Crystal  Symmetry  System  Method  Remark  Result  observed
MgCdZnO3  P1  P1 order with 69% unlike pairs  GGA-PBEsol  -  ρ 5.243 g/cm3; average distance from each atom to its closest neighbor 2.006 Å; unit cell dimension a 6.349 Å; b 6.769 Å; c-axis length 8.594 Å  -
In2Te5  I4/m  +2.25% uniaxial strain along [001], other dimensions held  GGA-PBEsol  doubtful  ε(0) 24  -
BrNNaTi  R3m  +1.5% biaxial strain in the (0001) plane  AM05  -  net magnetic moment μ 0.2 μ_B/atom  -
Mg2O3Zn  Immm  +2% biaxial strain in the (010) plane, other dimensions held  GGA-PBE  -  average distance from each atom to its closest neighbor 2.138 Å; minimum first-shell distance around O 2.137 Å; longest O bond length in the first coordination shell 2.215 Å  -
manganese telluride  P6_3/mmc  at 2 GPa  GGA-PBEsol  -  unit cell dimension a 3.926 Å; c-axis length 6.131 Å; ρ 7.408 g/cm3; average distance from each atom to its closest neighbor 2.736 Å; minimum first-shell distance around Mn 2.736 Å; longest Mn bond length in the first coordination shell 3.065 Å  MnTe (NiAs type, P63/mmc) at ambient pressure: a = 4.12, c = 6.69 Å; MnTe (hexagonal, P63/mmc) at ambient pressure: density 6 g/cm³ (298 K)
ordered Hf0.75Ti0.25C  Pmmm  +2% biaxial strain in the (001) plane  r²SCAN  -  volume 12 Å^3/atom  -
AlAs3Ga2  I-4m2  -  PBE0@PBE  -  calculated band gap 1.9 eV  -
CsCuH2O2  C2  -  r²SCAN  doubtful: it includes the strain energy of another functional's geometry  ΔEf -1.0 eV/atom  -